{"compound": "Li3P", "space_group": "Fm-3m", "method": "r2SCAN+rVV10", "heat of formation [eV/atom]": -0.76}
{"compound": "lutetium gallium garnet (Lu3Ga5O12)", "space_group": "Ia-3d", "method": "the Bethe-Salpeter equation for an X-ray absorption spectrum (on r2SCAN's bands)", "σ_abs at the first O K-edge XAS peak (BSE) [Mb]": 1.64}
{"compound": "B5 Be1 Zr3", "space_group": "P-62m", "method": "r2SCAN", "phonon-limited resistivity at 300 K along the most conductive direction (r2SCAN) [uOhm cm]": 8.18, "r2SCAN electrical resistivity anisotropy ratio (max/min)": 1.45, "electrical resistivity due to phonon scattering at 77 K, calculated with Ziman's formula and the r2SCAN functional [uOhm cm]": 0.49, "phonon-limited (1/ρ)(dρ/dT) at T = 300 K [% per K]": 0.503, "electron transport lifetime τtr at 300 K (Drude model, r2SCAN) [fs]": 23.7, "Drude plasma frequency calculated with r2SCAN [eV]": 4.76}
{"compound": "Li5Cu2Si2", "space_group": "P-3m1", "system": "spin-orbit: if heavy", "method": "phonons alone in r2SCAN, at 300 K", "r2SCAN electron-phonon resistivity at 300 K, SOC-corrected where applicable [uOhm cm]": 9.11, "electron MFP at 300 K (r²SCAN, incl. SOC correction if any) [nm]": 23.9}
{"compound": "Ge1 In3 O6", "space_group": "R-3", "method": "r2SCAN", "shear modulus μ [GPa]": 55, "Young's modulus [GPa]": 149}
{"compound": "CuAl2-type Ta2Ni", "space_group": "I4/mcm", "system": "(332) facet, spin-restricted", "method": "r2SCAN", "γ_surf [J m-2]": 2.86}
{"compound": "Ag1 As2 Ga1 P2 Si2", "space_group": "C2", "method": "HSE06", "calculated electronic band gap [eV]": 1.24}
{"compound": "Al3 Fe9 S16", "space_group": "P-4m2", "system": "(001) facet", "method": "r2SCAN", "γ_surf [J m-2]": 0.50}
{"compound": "Mo8 N1 O15", "space_group": "P1", "method": "PBEsol", "cell volume per atom [Å³/atom]": 10.9}
{"compound": "K2 Mg1 O7 V2", "space_group": "P-421m", "method": "r2SCAN+U", "shear modulus μ [GPa]": 20, "Young's modulus [GPa]": 51}
{"compound": "L10 MnGa", "space_group": "P4/mmm", "method": "r2SCAN", "cell volume per atom [Å³/atom]": 14.2}
{"compound": "Ag2 Se1 Si1 Te2", "space_group": "Cmc21", "system": "(100) facet", "method": "r2SCAN", "γ_surf [J m-2]": 0.10}